Simulation summary

Formula, Symmetry, Case, Theory, Result
Lu5IrSb3, "P6_3/mcm, no. 193", -, DFT-r2SCAN, density 10.96 g/cm3; decomposition energy ΔEd (compound minus competing phases) 153 meV per atom; E_coh per atom 4.98 eV/atom; D(EF) 0.54 per eV per atom
AgNb3Te6, P-62m, no spin, r²SCAN+rVV10, formation enthalpy -0.41 eV/atom
Mg(HSO4)2, P21/c, -, HSE06+D3, computed lowest direct bandgap 8.19 eV; density 2.50 g/cm3; decomposition energy ΔEd (compound minus competing phases) 9 meV per atom
KCrCl3, "Pnma, no. 62", -, DFT-PBE, "maximum on-site magnetic moment 3.48 Bohr magnetons; spontaneous magnetization 0.38 T; abs(P(EF)) 100 %; lowest energy among non-FM spin configurations, referenced to FM 29 meV per magnetic atom"